Sn2InPd2Au in P-3m1, trigonal, (10-10) surface plane, 11.9 Å thick film by DFT-PBEsol → work function 4.39 eV
Co2Ge, (100) film, about 7 Å thick, with Ir for the outermost Co by HISS (remark: doubtful: the run may have ended in a false, metastable or unconverged electronic or spin state) → work function 5.07 eV
AgAuPdLa in R3m, rhombohedral, (11-20) surface plane, 9.2 Å thick film by DFT-HSE06 → work function 3.75 eV
Rh3V in P63/mmc, hexagonal, (0001) surface plane, 8.5 Å thick film by HSE12 → work function 5.17 eV
BaCuCrTe3 in P21/m, (010) surface, 8.4 Å film by DFT-PBEsol → work function 3.90 eV
InCuPtMg in F-43m, cubic, (110) surface plane, 6.7 Å thick film by r²SCAN+SOC → work function 4.31 eV
BaCu2GaS4 in I-42m, (100) surface, 9.5 Å film by r²SCAN+D3(BJ)-ATM+SOC (remark: doubtful: the cell's symmetry or starting geometry may have kept it from a lower structure) → work function 5.41 eV
Ni2Mo, (001) film, ~8 Å thick ({0001} of the parent hexagonal lattice), outermost Ni replaced by Pt by DFT-r2SCAN → work function 5.31 eV
Zr4Ta2C5 in C2/m, (110) surface, 9.3 Å film by MS0 → work function 2.64 eV
Al8Ru, (100) film, ~13 Å thick ({110} of the parent cubic lattice) by HISS → work function 3.87 eV
RhCo4Pt3 in C2/m, (010) surface, 4.0 Å film by DFT-PBEsol → work function 4.99 eV
In2Pd4La, (101) film, around 9 Å in thickness, indices relative to the ordered structure's axes, outermost In exchanged for Sn by DFT-HSE06 → work function 4.44 eV
IrF4 in Fdd2, orthorhombic, (100) surface plane, 11.7 Å thick film by DFT-PBEsol → work function 7.28 eV
Al, (10-11) film, thickness ≈ 11 Å, In substituted for the outermost Al by DFT-r2SCAN → work function 4.02 eV
Hf2Co2In, (100) film, about 7 Å thick (on the ordered crystal's own axes) by DFT (LDA) → work function 3.97 eV
Au4ZrSc5 in P4/mmm, tetragonal, (110) surface plane, 9.4 Å thick film by r²SCAN+SOC → work function 3.57 eV
Mo3S2Se4, As_S (site 2 of 2) in a sheet, 16.7% As-doped by DFT-PBEsol (remark: doubtful) → work function 5.30 eV
GaPd2Sr2 in Immm, orthorhombic, (100) surface plane, 4.3 Å thick film by DFT-PBEsol → work function 2.63 eV
Zn7Cu2La3 in C2/m, monoclinic, (100) surface plane, 13.2 Å thick film by DFT-r2SCAN → work function 3.13 eV
Mg3IrCu in Cmcm, (010) surface, 16.4 Å film by r²SCAN+SOC → work function 2.97 eV
Zr3GaN in Cmcm, (110) surface, 12.9 Å film by vdW-DF3-opt2 → work function 3.59 eV
NiPd2Pt2Fe4, (100) film, around 11 Å in thickness, indices relative to the ordered structure's axes, outermost Pd exchanged for Mn by DFT-r2SCAN → work function 4.14 eV
Pd2B in Pnnm, orthorhombic, (010) surface plane, 5.1 Å thick film by DFT-PBEsol → work function 4.80 eV
Ru3Cr in Pmmn, orthorhombic, (001) surface plane, 13.8 Å thick film by DFT-PBEsol → work function 4.79 eV